Q: What does PBEsol on HSE06 geometries give for the carbon–bismuth complex (C_Ge–Bi_Ge) in Ge (at the measured lattice, charge 0, spin 1/2, about C3v symmetry, nucleus: C with 3 Ge at 2.03 to 2.04 Å and 1 Bi at 2.56 Å, part of the defect and with the most spin)?
A: The isotropic ¹³C hyperfine coupling a is 118 MHz, the axial ¹³C hyperfine coupling b (A∥ = a + 2b) is 19.4 MHz and the net spin on the atom (in its Voronoi cell) is 0.233 electrons.

Task: estimate the ωB97M-V/C-PCM//B3LYP-D4 result for the aqueous cleavage of the Si-Si bond of SiF3-SiH2F (a cluster model of silicon) by HF (3 further explicit waters, etchant at 1 mol/L, associative path) (remark: this method missed its lab check).
Answer: Gibbs energy of the reactant complex relative to the separated reactants (25 °C) 8.4 kJ/mol, Gibbs energy of the first transition state relative to the separated reactants (Si-F forms, Si-O forms and H transfer, 25 °C) 43.9 kJ/mol, Gibbs energy of the intermediate relative to the separated reactants (adduct, 25 °C) 40.1 kJ/mol, Gibbs energy of the second transition state relative to the separated reactants (Si-Si breaks and H transfer, 25 °C) 111.6 kJ/mol and Gibbs energy of the product complex relative to the separated reactants (25 °C) -122.8 kJ/mol

Task: estimate the HSE06 ΔSCF on r²SCAN+rVV10 geometries result for an O atom (in O2; bonded to O, and to Ga of the surface; accepting an H bond from N) of reacted O3 (split into H2NO (with NH2 from the slab, with no bond to the surface) and O2 (on Ga)) on GaN(10-10), with one NH2 on each top Ga and one H on each top N (coverage 1.01 per nm²) (remark: not checked against measurements; other products may be lower).
Answer: core-level O 1s binding-energy shift (relative to O bonded to O in gaseous O3) -5.65 eV

Q: What does r²SCAN+rVV10 give for the etch step (*Ge)(*Si)(*SiF)SiF + F(g) → (*Ge)(*SiF)SiF2 + *Si• (F• breaking the Si-Si back bond; Ge in place of one of the site's Si neighbours) on F-Si(100) surface (2×1, 1 F on each dimer atom) (supercell cross-section 1.18 nm²)?
A: The change in the cell's outward dipole (after the step, with any gaseous product gone, from the surface before the step) is -0.02 e Å.

Q: What does PBEsol give for an adsorbed iron cluster of 5 atoms on single-layer MoSe₂ (lowest-energy geometry found, no chemical reaction with the support) (remark: the same calculation in r2SCAN+rVV10 missed its lab check; the flat form isn't level)?
A: The binding energy per atom against isolated adatoms (positive if bound) is 0.95 eV, the energy per atom relative to the bulk metal is 2.30 eV and the binding energy per atom against free atoms (positive if bound) is 3.36 eV.

Task: estimate the r²SCAN ΔSCF on r²SCAN+rVV10 geometries result for a C atom (bonded to 3 H and C) of intact adsorbed EtOH on a-Si₃N₄ carrying 4.3 F and 4.3 NH per square nanometre (at a coverage of 0.86/nm²) (remark: not checked against measurements; one small patch, and a learned potential made the glass; the surface is metastable, as it has a lower form).
Answer: core-level C 1s binding-energy shift (relative to C bonded to 3 H and C in gaseous EtOH) 0.04 eV, initial-state part of the C 1s shift (relative to C bonded to 3 H and C in gaseous EtOH) 1.14 eV and final-state (screening) part of the C 1s shift (relative to C bonded to 3 H and C in gaseous EtOH) -1.10 eV

Q: What does r2SCAN give for an O atom (bonded to 3 Ga; 2.92 Å from the defect) at interstitial H (charge -1; as H on metal; nearest metals Ga at 1.5 Å, Ga at 2.4 Å, Ga at 3.1 Å, Ga at 3.2 Å and Ga at 3.3 Å) in a-Ga₂O₃ (remark: such values missed their lab check; a learned potential made the glass; usually not the lowest form at this charge)?
A: The quadrupole coupling C_Q of ¹⁷O is 4.83 MHz and the field-gradient asymmetry η is 0.59.

Task: estimate the HSE06 result for the hydrogen–vacancy complex (Hᵢ–V_Te) in CdTe (most stable configuration of each charge state) (remark: the pair may not be bound; a charge isn't stable at this strain; not checked against measurements).
Answer: transition level above the valence band top at a hydrostatic volume change of -1.5% (+3/+1) -0.026 eV and transition level above the valence band top at -2% biaxial strain in the (001) plane in the most favourable orientation (+3/+1) -0.095 eV

Task: estimate the r²SCAN on r²SCAN+rVV10 geometries result for a surface O atom (bonded to In, and to Si of the adsorbate; accepting an H bond from O; 0.6 Å above the adsorbate-free surface's top heavy atom) beside reacted SiMe3Cl (split into C3H9Si (on O) and Cl (on In)) on (111) facet of In₂O₃ in the bixbyite structure, hydroxylated to 3.4 bridging OH per nm² (at a coverage of 0.56/nm²) (remark: other products may be lower).
Answer: Bader charge of O (ground state) -1.47 e and Bader charge of O (with the core hole, counting its charge) -0.87 e

Q: What does PBEsol give for the band of the symmetric N-H stretch of NH2 bonded to Mo and N (one mode per cell) at the reacting site after the step N2H4 → NHNH2* + H* (N2H4 dissociates at a bond to H) on Mo(110) with a (2×1) half-layer of O in threefold hollows (supercell cross-section 1.1 nm²) (remark: not checked against measurements; the product may have lower forms)?
A: The infrared intensity (per cell, field normal to the surface) is 1.1 km/mol.

Q: What does transition-state theory on r²SCAN+rVV10 give for the reaction B-O + CH3OH → B-OCH3 + H-O of one molecule with one B-O bond in borophosphosilicate glass (BPSG) with 3 B and 2 P atoms per 14 Si atoms (Si₂₈B₆P₄O₇₅ cell) (for cleavage of an individual 1.37 Å B–O bond chosen for a low-lying transition state, target B bearing 3 O, departing O shared by 1 B and 1 Si, bridging angle 125°) (remark: not checked against measurements; the glass is a bond-switching model; no tunnelling or back reaction)?
A: The log10 of the prefactor in s⁻¹ (including the zero-point term, 25 °C) is 14.6, the log10 of the rate constant in s⁻¹ (once the molecule is beside the bond, 400 °C) is 4.8, the log10 of the rate per bond in s⁻¹ (in equilibrium with the gas at 1 bar, 400 °C) is 0.4, the log10 of the prefactor in s⁻¹ (including the zero-point term, 400 °C) is 13.5, the log10 of the rate constant in s⁻¹ (once the molecule is beside the bond, 900 °C) is 8.2 and the log10 of the rate per bond in s⁻¹ (in equilibrium with the gas at 1 bar, 900 °C) is 2.2.

Task: estimate the RPBE result for diffusion of the pair of substitutional W and a vacancy on Al sites along the Σ3 (112)[1-10] symmetric tilt grain boundary in L12 Al3Sc (remark: not checked against measurements).
Answer: segregation energy from the same defect in bulk Al3Sc (negative if bound) -0.99 eV

Q: What does harmonic transition-state theory on rev-vdW-DF2 give for the reaction CH3CH2I* → C2H5* + I* on Ru(0001) precovered with 2.9 PF3 per nm² (1.02 nm² cell) (remark: this method missed its lab check on clean surfaces' barriers)?
A: The log10 of the forward rate constant in s⁻¹ (200 °C) is 8.3, the log10 of the forward rate constant in s⁻¹ (300 °C) is 9.0, the log10 of the forward rate constant in s⁻¹ (400 °C) is 9.5 and the log10 of the backward rate constant in s⁻¹ (300 °C, per site at unit coverages) is -4.3.

Q: What does HSE06 on r²SCAN geometries give for a Zn atom (bonded to 4 O; 3.11 Å from the defect) at two interstitial H from a split H2 (charge 0; as one H on metal and a hydroxyl; the metals nearest to either H are Zn at 1.7 Å, Zn at 1.7 Å, Zn at 2.3 Å, Zn at 2.4 Å and Zn at 2.6 Å) in In-Zn-O in the amorphous phase (In:Zn at. ratio 1:5) (remark: such values missed their lab check; a learned potential made the glass)?
A: The quadrupole coupling C_Q of ⁶⁷Zn is 21.6 MHz.

Q: What does HSE06 ΔSCF give for a C atom (bonded to 2 H at 1.09 to 1.10 Å and 2 C at 1.61 Å; bonded to the added H; 0.5 Å into the 4H-SiC from the interface at the Si face (0001) of 4H-SiC) at a regular C-C bond with added 2 H (charge 0; 0.6 Å into the 4H-SiC from the interface at the Si face (0001) of 4H-SiC) in a stack of atomistic model 4 of SiO₂ on the basal planes of 4H-SiC (remark: atoms' shifts narrowly missed their lab check; one small model of the interface; the named bond stays whole, and another breaks)?
A: The core-level C 1s binding-energy shift (relative to the same atom without the defect) is -0.48 eV.

Task: estimate the PBEsol on r²SCAN geometries result for vacancy-assisted manganese migration in TaN (P6̄m2, #187) (substitutional on the N site, paired with a N vacancy, chemical potentials limited by the elemental phases or spontaneous vacancy formation, competing compounds neglected) (remark: the same calculation in r2SCAN missed its lab check; diffusion in real samples may be far faster).
Answer: activation energy of diffusion with equilibrium vacancies (Ta-rich) 5.27 eV and activation energy of diffusion with equilibrium vacancies (N-rich) 7.94 eV

Q: What does DD-RSH-CAM give for C on Mg's site in MgZn3Se4 (P-43m) (an ordered alloy)?
A: The highest stable charge is 2 e and the lowest stable charge is -2 e.

Q: What does PBEsol give for the band of the rock of CH2 bonded to C and N (mixed with the rock of CH3 bonded to C; the lower in wavenumber of 2 such; 2 modes per cell) at the reacting site after the step O-SiMe3* + SiH2(NEt2)2 → O-SiH2(NEt2)* + SiMe3(NEt2) (earlier: SiMe3(NMe2) binds at O-H and loses NMe2 as HNMe2) on OH-terminated α-cristobalite SiO₂(101) with 4.9 single Si-OH groups per nm² (supercell cross-section 1.6 nm²) (remark: not checked against measurements; the product may have lower forms)?
A: The infrared intensity (per cell, field normal to the surface) is 4.7 km/mol.

Q: What does ωB97M-V/C-PCM//B3LYP-D4 give for the aqueous cleavage of the Si-H bond of Si(SiH3)(OH)2-H (a cluster model of silicon) by water (helped by H3PO4) (3 further explicit waters, etchant at 1 mol/L, associative path) (remark: this method missed its lab check; the change with temperature is unreliable)?
A: The log10 of the Eyring rate per bond in s⁻¹ (80 °C, 1 mol/L of etchant) is -2.4 and the log10 of the Eyring rate per bond in s⁻¹ (160 °C, 1 mol/L of etchant) is -1.5.

Q: What does transition-state theory on RPBE with PBEsol's prefactor give for one Bi adatom at the triangular-microfaceted B step of the Pd(111) surface (remark: the same calculation in r2SCAN+rVV10 missed its lab check on barriers; the slab's magnetism may be an artefact; the prefactor is assumed, and may be tenfold off; only a scale, as the barrier is under 3 kT)?
A: The rate per path of descending the step by exchange (400 °C) is 1.2e+11 s⁻¹.

Q: What does transition-state theory on rev-vdW-DF2 with r²SCAN+rVV10's prefactor give for a single F adatom on clean GaAs(110) (remark: the same calculation in r2SCAN+rVV10 missed its lab check on barriers)?
A: The rate per path of hopping in the second easiest direction (25 °C) is 1e-10 s⁻¹, the rate per path of hopping in the second easiest direction (100 °C) is 4.1e-06 s⁻¹, the rate per path of hopping in the second easiest direction (250 °C) is 0.73 s⁻¹ and the rate per path of hopping in the second easiest direction (400 °C) is 600 s⁻¹.

Task: estimate the HSE06 on r²SCAN+rVV10 geometries result for ZnO with 8.33% cation-site Ca doping in the layered-hexagonal (h-BN-type) phase, layers held planar (εxx = εyy = -1% referred to the wurtzite phase's (0001) plane, one SQS realization, Zn₄₄Ca₄O₄₈) (remark: not checked against measurements).
Answer: energy relative to the wurtzite film 330.2 meV per formula unit

Task: estimate the r²SCAN ΔSCF on HSE06 geometries result for an O atom (bonded to 1 H at 0.98 Å, 1 Ga at 2.11 Å, 1 In at 2.24 Å and 1 Hf at 2.33 Å; bonded to the added H; 1.9 Å into the amorphous In3GaZn2O8 from the interface) at N on O's site with added H (charge +5; spin moment 1 μB; 1.8 Å into the amorphous In3GaZn2O8 from the interface) in a stack of amorphous In₃GaZn₂O₈ capped with amorphous HfO₂ (remark: atoms' shifts narrowly missed their lab check; one small model of the interface; the mean of any spin-split line; includes a wider rearrangement of the stack; atoms move off their sites).
Answer: core-level O 1s binding-energy shift (relative to the mean line inside the amorphous In3GaZn2O8 without the defect) 2.27 eV

Task: estimate the LAK ΔSCF on r²SCAN geometries result for a hydroxyl's O at interstitial H (charge +1) in Ga-Zn-O in the amorphous phase (Ga:Zn at. ratio 1:2) (remark: a learned potential made the glass; most sites include a lasting rearrangement of the glass).
Answer: scatter (1σ) of the core-level O 1s binding-energy shift (over 27 sites) 0.47 eV

Task: estimate the LAK on r²SCAN geometries result for an O atom (bonded to 1 In, 1 Ga and 2 Zn; 3.15 Å from the defect) at an O vacancy holding one H (charge -1; as H on metal; the missing O was bonded to 2 In and 1 Ga; nearest metals In at 1.9 Å, Ga at 1.9 Å, In at 2.4 Å, Zn at 2.6 Å and Zn at 3.3 Å) in amorphous In-Ga-Zn-O (In:Ga:Zn = 2:1:3) (remark: such values missed their lab check; a learned potential made the glass; it may ionize in a larger cell; metals trap two of the electrons, and in HSE06 such forms are almost never as stable as charge +1).
Answer: quadrupole coupling C_Q of ¹⁷O -2.76 MHz

Q: What does rev-vdW-DF2 + harmonic transition-state theory give for B diffusion toward the bulk at the Si-terminated PtSi(011) surface (b<a<c, 1.3 B/nm², from the preferred site on the surface down to the preferred site no deeper than 2.37 Å) (remark: not checked against measurements; metastable, as a structure with a displaced host atom lies lower; a lower route may have been missed; a lower minimum on the outer side makes the barrier from there higher; the saddle leads to a state with a displaced host atom)?
A: The log10 of the rate constant in s⁻¹ (200 °C) is 0.6, the log10 of the rate constant in s⁻¹ (300 °C) is 2.8 and the log10 of the rate constant in s⁻¹ (400 °C) is 4.3.

Q: What does DD-r²SCAN give for the nitrogen–nitrogen complex (N_O–N_O) in monoclinic HfO₂ (P2₁/c, #14) (on O bonded to 3 Hf at 2.08 Å on average and O bonded to 3 Hf at 2.08 Å on average, magnetization 1 μB per cell at charge +3 and 2 μB per cell at charge +2, not the lowest-energy form at charge +3) (remark: it has rearranged away from the named sites; the spin is unsure; the host also self-traps holes; such barriers missed their lab check, and real ones can be far lower)?
A: The classical capture barrier from the configuration-coordinate curves (hole capture at charge +2) is 0.17 eV and the Marcus capture barrier (hole capture at charge +2) is 0.13 eV.

Q: What does RPBE-D3//r²SCAN+rVV10 give for ZrCp(NMe2)3 adsorbed on bare In0.5Ga0.5As(110) (undissociated, 0.51 molecules/nm²) (remark: the same calculation in r2SCAN+rVV10 missed its lab check; the alloy is an ordered stand-in)?
A: The adsorption energy (negative if bound) is -1.21 eV.

Q: What does HSE06 give for the yttrium–phosphorus complex (Y_Zr–P_Si) in ZrSiO₄ (I4₁/amd, #141) (charge +1, spin 1/2, about Cs symmetry, nucleus: P with 4 O at 1.53 to 1.54 Å, part of the defect, 5.29 Å from the atom with the most spin) (remark: the isotropic part lacks core polarization)?
A: The isotropic ³¹P hyperfine coupling a is -0.07 MHz and the axial ³¹P hyperfine coupling b (A∥ = a + 2b) is 0.16 MHz.

Q: What does optB88-vdW//rev-vdW-DF2 give for atomic H adsorbed on Si-terminated Mo3Si(110) precovered with 5.9 I per nm² (1.35 nm² cell) (remark: the same calculation in rev-vdW-DF2 missed its lab check on clean surfaces)?
A: The formation energy (against H2(g)) is 0.02 eV and the change in adsorption energy from the clean surface (positive if weaker) is 0.05 eV.

Q: What does r2SCAN give for a Ga atom (bonded to 4 O; 3.24 Å from the defect) at an O vacancy (charge 0; the missing O was bonded to 2 Ga and 1 Zn; nearest metals Ga at 1.7 Å, Ga at 1.7 Å, Zn at 2.8 Å, Ga at 3.2 Å and Ga at 3.3 Å) in amorphous In-Ga-Zn oxide (In:Ga:Zn = 1:3:2) (remark: not checked against measurements; a learned potential made the glass; with the core hole its sign may differ)?
A: The initial-state Ga 1s binding-energy shift (relative to its element's mean in the defect-free film) is -0.17 eV and the initial-state Ga 1s binding-energy shift (relative to the same atom without the defect) is -0.12 eV.

Task: estimate the optB88-vdW//rev-vdW-DF2 result for breakdown of CCHCHC already adsorbed on Al-terminated Ni₂Al₃(101̄1) into CHCHC* and adsorbed C (remark: not checked against measurements).
Answer: reaction energy (each species adsorbed separately) -0.52 eV